Simulation summary

otherwise H-saturated Si(110) surface, band of the Si-H stretch of SiH bonded to three Si (3 modes per cell) at the reacting site after the step AsH3(g) → AsH2* + H* (at two bonded surface atoms (bare Si and bare Si)), 1.3 nm² cell
functional: DFT (PBEsol)
remark: the product may have lower forms
harmonic vibrational frequency (intensity-weighted average): 2085 cm⁻¹

Q³ α-cristobalite SiO2(101) surface (4.9 SiOH nm⁻²), band of the Si-O stretch of OH bonded to Si (mixed with the motion of the slab's own bonds; 2 modes per cell) at the reacting site before the step Hf-O-H* + SiCl4 → Hf-O-SiCl3* + HCl (earlier: HfCl4 binds at O-H and loses Cl as HCl, then H2O replaces the grafted group's Cl with OH, releasing HCl (three times)), 1.6 nm² cell
functional: DFT (PBEsol)
remark: such values missed their lab check in r2SCAN+rVV10
harmonic vibrational frequency (intensity-weighted average): 942 cm⁻¹

beta-silicon nitride, complex formed by Ge at the Si position and a H interstitial defect, charge +1, C1 symmetry, local vibrational mode: the 3rd highest of 4, a bend or wag of H across its bond to N
functional: HSE06 at r²SCAN's lattice
harmonic frequency ω: 1372 cm⁻¹